DFT results

Calculations on Ca3PdAu2Sn3 (space group P-62m) with DFT (r2SCAN) yield a reflectivity (450 nm) of 49 %, a reflectivity (550 nm) of 55 %, a reflectivity (633 nm) of 58 % and a reflectivity (650 nm) of 59 %.

Calculations on Sc2Rh4InGa (space group P4/mmm) with DFT (r2SCAN) yield a reflectivity (450 nm) of 45 %, a reflectivity (550 nm) of 40 %, a reflectivity (633 nm) of 54 % and a reflectivity (650 nm) of 55 %.

Calculations on B31 MnP with DFT (r2SCAN) yield a reflectivity (450 nm) of 45 %, a reflectivity (550 nm) of 49 %, a reflectivity (633 nm) of 50 % and a reflectivity (650 nm) of 49 %.

With DFT (r2SCAN), we obtain for LaPt2Zn5 (space group Immm) a reflectivity (450 nm) of 60 %, a reflectivity (550 nm) of 69 %, a reflectivity (633 nm) of 73 % and a reflectivity (650 nm) of 74 %.

Calculations on Ti6IrTe2 (space group P-62m) with DFT (r2SCAN) yield a reflectivity (450 nm) of 52 %, a reflectivity (550 nm) of 53 %, a reflectivity (633 nm) of 59 % and a reflectivity (650 nm) of 60 %.

Calculations on PdCu8 (space group I4/mmm) with DFT (r2SCAN) yield a reflectivity (450 nm) of 57 %, a reflectivity (550 nm) of 64 %, a reflectivity (633 nm) of 71 % and a reflectivity (650 nm) of 72 %.

Calculations on Ba3Zn3Al (space group Cmcm) with DFT (r2SCAN) yield a reflectivity (450 nm) of 47 %, a reflectivity (550 nm) of 59 %, a reflectivity (633 nm) of 61 % and a reflectivity (650 nm) of 62 %.

Calculations on Y3Au7Al4 (space group C2/m) with DFT (r2SCAN) yield a reflectivity (450 nm) of 54 %, a reflectivity (550 nm) of 58 %, a reflectivity (633 nm) of 61 % and a reflectivity (650 nm) of 61 %.

With DFT (r2SCAN), we obtain for eta-Hf3N2 a reflectivity (450 nm) of 46 %, a reflectivity (550 nm) of 50 %, a reflectivity (633 nm) of 54 % and a reflectivity (650 nm) of 54 %.

Calculations on LuPt2Cu3 (space group R3m) with DFT (r2SCAN) yield a reflectivity (450 nm) of 53 %, a reflectivity (550 nm) of 64 %, a reflectivity (633 nm) of 61 % and a reflectivity (650 nm) of 61 %.

Calculations on W2Rh9Cu (space group P4/mmm) with DFT (r2SCAN) yield a reflectivity (450 nm) of 69 %, a reflectivity (550 nm) of 72 %, a reflectivity (633 nm) of 68 % and a reflectivity (650 nm) of 68 %.

With DFT (r2SCAN), we obtain for Pd2Au3In2 (space group C2/m) a reflectivity (450 nm) of 50 %, a reflectivity (550 nm) of 54 %, a reflectivity (633 nm) of 65 % and a reflectivity (650 nm) of 68 %.

Calculations on PtCu2Zn4 (space group I4/mmm) with DFT (r2SCAN) yield a reflectivity (450 nm) of 50 %, a reflectivity (550 nm) of 66 %, a reflectivity (633 nm) of 69 % and a reflectivity (650 nm) of 69 %.

With DFT (r2SCAN), we obtain for TiNi7 (space group P-6m2) a reflectivity (450 nm) of 60 %, a reflectivity (550 nm) of 60 %, a reflectivity (633 nm) of 60 % and a reflectivity (650 nm) of 60 %.

Calculations on MgAu5Ga (space group P4/mmm) with DFT (r2SCAN) yield a reflectivity (450 nm) of 57 %, a reflectivity (550 nm) of 78 %, a reflectivity (633 nm) of 82 % and a reflectivity (650 nm) of 82 %.

Calculations on YMgGa3 (space group Cmcm) with DFT (r2SCAN) yield a reflectivity (450 nm) of 49 %, a reflectivity (550 nm) of 46 %, a reflectivity (633 nm) of 51 % and a reflectivity (650 nm) of 50 %.